Simulation summary

| compound | space group | system | measured | functional | remark | result |
|---|---|---|---|---|---|---|
| HfSi4W | No. 38 | - | - | DFT-PBE | - | theoretical density 8.626 g/cc; average distance from each atom to its closest neighbor 2.599 Å; a-axis length 3.955 Å; lattice constant b 3.449 Å; length of lattice vector c 13.40 Å; mean distance between the hafnium site and the 10 closest atoms 2.783 Å |
| GePd3 | No. 225 | under 15 GPa | - | MACE-MPA-0 (machine-learned potential) | - | mean atomic volume 14.2 Å3/atom |
| Hf2O8SnZr | No. 38 | - | - | DFT-PBE | doubtful | orientationally averaged effective hole mass (harmonic average) 1.562 m₀ |
| BiNaO6Ru2 | No. 123 | - | - | revPBE | - | calculated band gap 0.00 eV |
| wurtzite gallium(III) phosphide | No. 186 | - | GaP (F-43m): electronic permittivity 9.08 | DFT-PBEsol | doubtful | average ε_∞ 10.39 |
| O6Si2Sn | No. 5 | (100)-plane biaxial strain: +2.4% | - | DFT-PBEsol | - | a-axis length 9.036 Å; lattice constant b 4.988 Å; length of lattice vector c 5.823 Å; theoretical density 3.428 g/cc; average distance from each atom to its closest neighbor 1.665 Å; minimum first-shell distance around O 1.628 Å |
| GaHf2LiO6 | No. 25 | lattice parameters set to LiInHf2O6 values | - | DFT-PBEsol | - | conduction-band effective mass 0.62 m₀ |
| Co5PtNi4 | P3m1 | - | - | DFT-PBEsol | - | magnetic moment per atom 1.14 μB per atom |